Computed values

| Compound | Space group | Theory | Result |
|---|---|---|---|
| monoclinic Na3AlH6 (sodium aluminum hexahydride) | P21/c | the Bethe-Salpeter equation (on r²SCAN's bands) | BSE binding energy of the lowest singlet exciton 0.666 eV; energy spacing from the lowest singlet exciton (S_1) to the first nondark one 638 meV |
| orthorhombic SiCl2 (silicon dichloride) | Pnma | the Bethe-Salpeter equation (on r²SCAN's bands) | BSE binding energy of the lowest singlet exciton 1.104 eV; energy of the first bright exciton relative to the lowest singlet exciton 1 meV; first bright exciton's total oscillator strength 1.61 per nm³; oscillator strength of the first bright exciton along its strongest polarization direction 4.8 per nm³; ΔE_ST 230.0 meV |
| rhombohedral KNaMg2H3F3 | R-3m | the Bethe-Salpeter equation (on r²SCAN's bands) | BSE binding energy of the lowest singlet exciton 1.410 eV; energy of the first bright exciton relative to the lowest singlet exciton 247 meV; first bright exciton's total oscillator strength 15.10 per nm³; oscillator strength of the first bright exciton along its strongest polarization direction 22.6 per nm³; ΔE_ST 488.5 meV |
| tetragonal KAlH2F2 | P4/mmm | the Bethe-Salpeter equation (on r²SCAN's bands) | BSE binding energy of the lowest singlet exciton 1.095 eV |